DFT results

We ran r2SCAN+rVV10 shifted to the HSE06 gap on monoclinic NdPmBr3 (space group C2/m) and found that its static refractive index n(0) is 2.85, its optical dielectric constant is 8.12, its real refractive index (589 nm) is 2.92, its static electronic birefringence is 0.233, its birefringence (λ = 589 nm) is 1.536 and its direct-transition absorption onset at α = 1 × 10⁴ cm⁻¹ is 1.11 eV.
When NaTlAc2Te4 (space group P2/m) is calculated with r2SCAN+rVV10 shifted to the HSE06 gap, the static refractive index n(0) is 2.65, the optical dielectric constant is 7.04, the real refractive index (589 nm) is 2.97, the static electronic birefringence is 0.079, the birefringence (λ = 589 nm) is 0.130 and the direct-transition absorption onset at α = 1 × 10⁴ cm⁻¹ is 2.56 eV.
When monoclinic K2Y2ZrSe6 (space group C2/m) is calculated with r2SCAN+rVV10 shifted to the HSE06 gap, the static refractive index n(0) is 2.39, the optical dielectric constant is 5.72, the real refractive index (589 nm) is 2.63, the static electronic birefringence is 0.217, the birefringence (λ = 589 nm) is 0.347 and the direct-transition absorption onset at α = 1 × 10⁴ cm⁻¹ is 2.86 eV.
We ran r2SCAN shifted to the HSE06 gap on Sr2PtTiO6 (space group I4/m) and found that its static refractive index n(0) is 2.35, its optical dielectric constant is 5.53, its real refractive index (589 nm) is 2.47, its static electronic birefringence is 0.011, its birefringence (λ = 589 nm) is 0.021 and its direct-transition absorption onset at α = 1 × 10⁴ cm⁻¹ is 2.92 eV.
When BiVO4 (space group C2/c) is calculated with r2SCAN shifted to the HSE06 gap with spin–orbit coupling, the static refractive index n(0) is 2.18, the optical dielectric constant is 4.74, the real refractive index (589 nm) is 2.26, the static electronic birefringence is 0.185, the birefringence (λ = 589 nm) is 0.200 and the constringence is 21. Experiment gives it a refractive index of 2.51 (at 671 nm, greatest principal value).
We ran r2SCAN shifted to the HSE06 gap on tetragonal Bi2ZnTiO6 (space group I4mm) and found that its static refractive index n(0) is 2.33, its optical dielectric constant is 5.44, its real refractive index (589 nm) is 2.43, its static electronic birefringence is 0.118, its birefringence (λ = 589 nm) is 0.146 and its constringence is 19.
We ran r2SCAN+rVV10 shifted to the HSE06 gap on monoclinic Hg3PI3 (space group Pm) and found that its static refractive index n(0) is 2.67, its optical dielectric constant is 7.11, its real refractive index (589 nm) is 3.05, its static electronic birefringence is 0.103, its birefringence (λ = 589 nm) is 0.159 and its direct-transition absorption onset at α = 1 × 10⁴ cm⁻¹ is 1.65 eV.
When Np(PO4)Cl (space group C2/m) is calculated with r2SCAN shifted to the HSE06 gap, the static refractive index n(0) is 1.89, the optical dielectric constant is 3.55, the real refractive index (589 nm) is 1.93, the static electronic birefringence is 0.161, the birefringence (λ = 589 nm) is 0.185 and the constringence is 26.
When orthorhombic ZnIn2O4 (space group Pnma) is calculated with r2SCAN shifted to the HSE06 gap, the static refractive index n(0) is 1.99, the optical dielectric constant is 3.95, the real refractive index (589 nm) is 2.06, the static electronic birefringence is 0.020, the birefringence (λ = 589 nm) is 0.034 and the direct-transition absorption onset at α = 1 × 10⁴ cm⁻¹ is 3.01 eV.
We ran r2SCAN+rVV10 shifted to the HSE06 gap on monoclinic K3Ba2PaS6 (space group C2/m) and found that its static refractive index n(0) is 2.05, its optical dielectric constant is 4.22, its real refractive index (589 nm) is 2.15, its static electronic birefringence is 0.069, its birefringence (λ = 589 nm) is 0.083 and its constringence is 15.
We ran r2SCAN shifted to the HSE06 gap on rhombohedral Mg2ScPaS6 (space group R3) and found that its static refractive index n(0) is 2.48, its optical dielectric constant is 6.14, its real refractive index (589 nm) is 2.66, its static electronic birefringence is 0.023, its birefringence (λ = 589 nm) is 0.032 and its constringence is 10.
When monoclinic CsRh5S8 (space group C2/m) is calculated with r2SCAN shifted to the HSE06 gap, the static refractive index n(0) is 3.61, the optical dielectric constant is 13.0, the real refractive index (589 nm) is 4.91, the static electronic birefringence is 0.346, the birefringence (λ = 589 nm) is 1.665 and the direct-transition absorption onset at α = 1 × 10⁴ cm⁻¹ is 1.74 eV.